First-principles data

SiH2(NMe2)2 adsorbed on bare Ru(0001) (coverage 0.99 per nm², intact) was studied in vdW-DF2 (remark: the same calculation in r2SCAN+rVV10 missed its lab check; at best metastable, as a reacted form is lower in r2SCAN+rVV10), where its E_ads (negative for stable adsorption) equals -0.71 eV.

Within HSE06-D3//r2SCAN+rVV10, O3 adsorbed on amorphous Al2O3 with 7.2 F per nm² (coverage 0.90 per nm², intact) (remark: not checked against measurements; the gap nearly closes, so it's sensitive to the cell and method; one small patch, and a learned potential made the glass; the surface is metastable, as it has a lower form) is found to have an E_ads (negative for stable adsorption) of -0.54 eV.

CH2CCHC(CH2)OH adsorbed on the Mo(111) surface was studied in RPBE//rev-vdW-DF2 (remark: the same calculation in rev-vdW-DF2 missed its lab check), where its adsorption energy (negative values indicate binding) equals -2.21 eV and its formation energy relative to CH4(g), H2O(g) and H2(g) equals 6.10 eV.

Within r2SCAN+rVV10//rev-vdW-DF2, RuH2(PF3)4* on Al-terminated RuAl(100) (remark: the same calculation in rev-vdW-DF2 missed its lab check; some starts fell apart, so it may be short-lived) is found to have an adsorption energy (negative values indicate binding) of -0.71 eV and an E_f (vs. Ru(s), HF(g), PH3(g), H2(g)) of -9.48 eV.

Within vdW-DF2, EtNH2 adsorbed on bare CoSi2(111), ending in a Si-Co-Si trilayer (coverage 0.91 per nm², intact) (remark: not checked against measurements) is found to have an E_ads (negative for stable adsorption) of -0.84 eV.

Within rev-vdW-DF2, MoOI3 adsorbed on Si-terminated tetragonal MoSi2(112) (remark: this method missed its lab check; some starts fell apart, so it may be short-lived) is found to have an adsorption energy (negative values indicate binding) of -4.04 eV and an E_f (vs. Mo(s), HI(g), H2O(g), H2(g)) of -4.78 eV.

BuSH adsorbed on β-Si3N4(0001) with 6.0 NH2 and 6.0 NH per nm² (coverage 0.67 per nm², intact) was studied in r2SCAN+rVV10 (remark: not checked against measurements), where its E_ads (negative for stable adsorption) equals -0.52 eV.

SiMeCl3 adsorbed on bare Cu(111) (coverage 1.14 per nm², intact) was studied in vdW-DF2 (remark: the same calculation in r2SCAN+rVV10 missed its lab check; at best metastable, as a reacted form is lower in r2SCAN+rVV10), where its E_ads (negative for stable adsorption) equals -0.38 eV.

Within RPA+rSE@PBEsol//r2SCAN+rVV10, SiCl4 adsorbed on α-cristobalite SiO2(101) with 2.4 OSiMe3 and 2.4 OH per nm² (coverage 0.61 per nm², intact) (remark: not checked against measurements; distant slab atoms move, so it may depend on the cell's size; one of several forms of this termination) is found to have an E_ads (negative for stable adsorption) of -0.39 eV.

IrF5 adsorbed on the Ir(111) surface was studied in r2SCAN+rVV10//rev-vdW-DF2 (remark: the same calculation in rev-vdW-DF2 missed its lab check), where its adsorption energy (negative values indicate binding) equals -4.31 eV and its formation energy with Ir(s), HF(g) and H2(g) as reference states equals 2.02 eV.

Within rev-vdW-DF2//r2SCAN+rVV10, H2O(ads) on bare monoclinic-phase ZrO2(-111) (coverage 0.75 per nm², intact) (remark: at best metastable, as a reacted form is lower in r2SCAN+rVV10) is found to have an E_ads (negative for stable adsorption) of -1.18 eV.

acetylacetone (enol) adsorbed on amorphous HfO2 with 6.7 F per nm² (coverage 0.84 per nm², intact) was studied in ωB97M-V//r2SCAN+rVV10 (remark: not checked against measurements; one small patch, and a learned potential made the glass; the surface is metastable, as it has a lower form), where its E_ads (negative for stable adsorption) equals -1.81 eV.